Simulation summary

Ga3B17N18 (Amm2), wavelength: 589
functional: HSE06 with independent particles, at long wavelengths
HSE06 independent-particle refractive index in the long-wavelength limit: 1.64
HSE06 independent-particle birefringence in the long-wavelength limit: 0.255

wurtzite ZnSe (P63mc), wavelength: 248
functional: HSE06 with independent particles, at long wavelengths
HSE06 independent-particle refractive index in the long-wavelength limit: 2.39
HSE06 independent-particle birefringence in the long-wavelength limit: 0.017
experiment: ZnSe (phase not stated): refractive index = 2.39 (single crystal, at 10600 nm, cubic)

pseudobrookite Ti₂MgO₅, wavelength: 193
functional: HSE06 with independent particles, at long wavelengths
HSE06 independent-particle refractive index in the long-wavelength limit: 2.03
HSE06 independent-particle birefringence in the long-wavelength limit: 0.093
experiment: refractive index = 2.19 (at 589 nm, middle principal value)

Hf3Zr4GeO16 (P-42m), wavelength: 506
functional: HSE06 with independent particles, at long wavelengths
HSE06 independent-particle refractive index in the long-wavelength limit: 2.06
HSE06 independent-particle birefringence in the long-wavelength limit: 0.055

MoO₃ (Pna2₁), wavelength: 193
functional: HSE06 with independent particles, at long wavelengths
HSE06 independent-particle refractive index in the long-wavelength limit: 2.27
HSE06 independent-particle birefringence in the long-wavelength limit: 0.192
experiment: MoO3 (Pnma): refractive index = 2.3

NbMn₃O₈ (P2), wavelength: 193
functional: HSE06 with independent particles, at long wavelengths
HSE06 independent-particle refractive index in the long-wavelength limit: 2.49
HSE06 independent-particle birefringence in the long-wavelength limit: 0.189

monoclinic wolframite NbScO₄, wavelength: 193
functional: HSE06 with independent particles, at long wavelengths
HSE06 independent-particle refractive index in the long-wavelength limit: 2.10
HSE06 independent-particle birefringence in the long-wavelength limit: 0.099

beta-TaON, wavelength: 193
functional: HSE06 with independent particles, at long wavelengths
HSE06 independent-particle refractive index in the long-wavelength limit: 2.58
HSE06 independent-particle birefringence in the long-wavelength limit: 0.176

CrMg₂H₆ (C2/c), wavelength: 193
functional: HSE06 with independent particles, at long wavelengths
HSE06 independent-particle refractive index in the long-wavelength limit: 2.28
HSE06 independent-particle birefringence in the long-wavelength limit: 0.161

Sr₂Ba₂AsPH₂ (P2₁), wavelength: 1550
functional: HSE06 with independent particles, at long wavelengths
HSE06 independent-particle refractive index in the long-wavelength limit: 2.48
HSE06 independent-particle birefringence in the long-wavelength limit: 0.069

ZnGaSbTe (R3m), wavelength: 248
functional: HSE06 with independent particles, at long wavelengths
HSE06 independent-particle refractive index in the long-wavelength limit: 3.08
HSE06 independent-particle birefringence in the long-wavelength limit: 0.047